DFT results

K3TeF (Pm-3m) / r2SCAN with spin–orbit coupling / Δ_SO 0.70 eV / spin-splitting energy ΔE (VB) 0.00 meV / valence-band spin-splitting coefficient α 0.00 eV Å / spin-splitting energy ΔE (CB) 0.00 meV / spin-splitting coefficient α_CB 0.00 eV Å
Cr2RhPt (Pmm2, orthorhombic) / DFT-r2SCAN / avg. Bader charge (Cr) 0.89 e / avg. Bader charge (Rh) -0.72 e / avg. Bader charge (Pt) -1.06 e
linarite (PbCu(SO4)(OH)2) / r2SCAN+rVV10 / Cu local moment 0.69 μB; vs experiment: PbCu(SO4)(OH)2 (phase not stated): ordered moment 0.5 μB (single crystal, for Cu, 1.7 K, approximate; incommensurate helical structure, neutron diffraction)
Cs2(OH)F (P21/m, monoclinic) / DFT-r2SCAN / volume per atom 23.4 Å³ per atom
RbCdCl3 (Pnma) / r2SCAN+rVV10 / CBM effective mass 0.45 m_0
NbHTeSe (R3m, rhombohedral) / r2SCAN+rVV10 / calculated band gap 1.28 eV
VSb2F8 (C2/c, monoclinic) / r2SCAN+U / average QTAIM atomic volume of V 10.5 Å3 / average QTAIM atomic volume of Sb 20.7 Å3 / average QTAIM atomic volume of F 16.0 Å3
Mo6AlGe (Pm-3, cubic) / DFT-r2SCAN / principal EFG component V_zz at the Mo site 6.64 ×10²¹ V/m² / asymmetry parameter η of the Mo EFG tensor 0.81 / magnitude of C_Q(Mo) 3.53 MHz / highest zero-field quadrupole resonance frequency of the Mo nuclei 0.964 MHz / principal EFG component V_zz at the Al site 0.00 ×10²¹ V/m² / principal EFG component V_zz at the Ge site 0.00 ×10²¹ V/m²
Cs2PBr5 (I4mm) / r2SCAN+rVV10 / m_e* in the ab plane 0.59 m_0 / electron effective mass along c 1.1 m_0
ScAgSi (Pnma, orthorhombic) / DFT-r2SCAN / worst-axis ρ_0λ 239 ×10⁻¹⁶ Ω m²
Ti10AuSn6 (P-31m, trigonal) / DFT-r2SCAN / worst-axis ρ_0λ 34.2 ×10⁻¹⁶ Ω m² / current spin polarization 9 %
Sc4Rh2PdGa (R-3m, rhombohedral) / DFT-r2SCAN / Fermi-level density of states 0.48 per eV per atom